Computed values

Calculations on zirconium palladium germanide (Zr3Pd4Ge4) (Immm) with DFT (r2SCAN) yield a G of 74 GPa and an elastic modulus of 193 GPa.
Calculations on Ti6C4As (Cmcm) with DFT (r2SCAN) yield a G of 145 GPa and an elastic modulus of 352 GPa.
With DFT (r2SCAN), we obtain for strontium zinc silicide (Sr2ZnSi3) (Imm2) a G of 42 GPa and an elastic modulus of 101 GPa.
With DFT (r2SCAN), we obtain for Ba2Si5N8 (Pmn21) a G of 109 GPa and an elastic modulus of 270 GPa.
With DFT (r2SCAN), we obtain for NiAs-type IrSn a G of 63 GPa and an elastic modulus of 168 GPa.
Calculations on strontium zirconium nitride (Sr4ZrN4) (P-1) with DFT (r2SCAN) yield a G of 30 GPa and an elastic modulus of 80 GPa.
Calculations on RhCu2Ga7 (P4/mnc) with DFT (r2SCAN) yield a G of 48 GPa and an elastic modulus of 126 GPa.
Calculations on fcc Ag with DFT (r2SCAN) yield a G of 29 GPa and an elastic modulus of 80 GPa. In the lab, it shows a shear modulus of 29 GPa (fcc) and a Young's modulus of 82.7 GPa (293 K, isotropic aggregate).
Calculations on Sr2NiIr2 intermetallic (Immm) with DFT (r2SCAN) yield a G of 40 GPa and an elastic modulus of 106 GPa.
With DFT (PBEsol), we obtain for TiV2O7 (Pa-3) a G of 39 GPa and an elastic modulus of 98 GPa.
Calculations on double perovskite Ba2LuNbO6 with DFT (r2SCAN) yield a G of 94 GPa and an elastic modulus of 234 GPa.
Calculations on TeSe5 (C2) with DFT (r2SCAN) yield a G of 8 GPa and an elastic modulus of 20 GPa.
With r²SCAN+rVV10, we obtain for ilmenite-type ZnGeO3 a G of 67 GPa and an elastic modulus of 180 GPa.
With DFT (r2SCAN), we obtain for ordered MgSe0.75S0.25 (R3m) a G of 18 GPa and an elastic modulus of 50 GPa.
Calculations on CrB-type HfAl with DFT (PBEsol) yield a G of 78 GPa and an elastic modulus of 193 GPa.
With r²SCAN+rVV10, we obtain for Sr3ThSe7 (Imm2) a G of 23 GPa and an elastic modulus of 60 GPa.